DFT results

Task: estimate the PET-OMat-S (machine-learned potential) result for In5Al2N5Sb2 in R3m.
Answer: elastic modulus C$_{11}$ 107.7 GPa, elastic modulus C$_{12}$ 53.06 GPa, elastic modulus C$_{13}$ 28.60 GPa, elastic modulus C$_{33}$ 73.09 GPa and elastic modulus C$_{44}$ -15.41 GPa

Q: What does SevenNet-l3i5 (machine-learned potential) give for rhombohedral RuVO$_{3}$ in R32, #155 (remark: doubtful: it relaxed to a cell whose proportions differ from the given one's by over 8%)?
A: The elastic modulus C$_{11}$ is 134.6 GPa, the elastic modulus C$_{12}$ is 214.4 GPa, the elastic modulus C$_{13}$ is 226.8 GPa, the elastic modulus C$_{33}$ is 377.6 GPa and the elastic modulus C$_{44}$ is 23.41 GPa.

Q: What does MACE-MPA-0 (machine-learned potential) give for cubic CuGeAs in F-43m, #216?
A: The elastic modulus C$_{11}$ is 92.81 GPa, the elastic modulus C$_{12}$ is 55.48 GPa and the elastic modulus C$_{44}$ is -3.17 GPa.

Q: What does r2SCAN meta-GGA give for cubic Al$_{2}$CoTi in Fm-3m, #225 (remark: doubtful: the cell is unstable against strain in DFT)?
A: The elastic modulus C$_{11}$ is 52.55 GPa, the elastic modulus C$_{12}$ is 177.4 GPa and the elastic modulus C$_{44}$ is 7.81 GPa.

Q: What does MACE-MPA-0 (machine-learned potential) give for TiMoCu in F-43m?
A: The elastic modulus C$_{11}$ is 107.2 GPa, the elastic modulus C$_{12}$ is 106.6 GPa and the elastic modulus C$_{44}$ is -27.78 GPa.

Q: What does CHGNet 0.3.0 (machine-learned potential) give for trigonal ordered In$_{0.5}$Ga$_{0.5}$Sb in P3m1, #156?
A: The elastic modulus C$_{11}$ is 42.48 GPa, the elastic modulus C$_{12}$ is 28.87 GPa, the elastic modulus C$_{13}$ is 33.40 GPa, the elastic modulus C$_{33}$ is 53.55 GPa and the elastic modulus C$_{44}$ is -2.63 GPa.

Q: What does PET-OMAD-S (machine-learned potential) give for tetragonal PbTaGe$_{2}$ in P-4m2, #115?
A: The elastic modulus C$_{11}$ is 66.04 GPa, the elastic modulus C$_{12}$ is 52.72 GPa, the elastic modulus C$_{13}$ is 54.54 GPa, the elastic modulus C$_{33}$ is 62.01 GPa and the elastic modulus C$_{44}$ is -3.91 GPa.

As measured, CuBr (F-43m) has a C11 of 43.5 GPa, a C12 of 34.9 GPa and a longitudinal speed of sound of 3.33 km/s (single crystal, low temperature, resonant Brillouin scattering).
Task: estimate the DFT (PBEsol) result for gamma-CuBr in F-43m, #216 (remark: doubtful).
Answer: elastic modulus C$_{11}$ 63.89 GPa, elastic modulus C$_{12}$ 50.17 GPa, VRH Poisson's ratio 0.393 and aggregate compressional wave velocity V$_{P}$ 3.622 km s⁻¹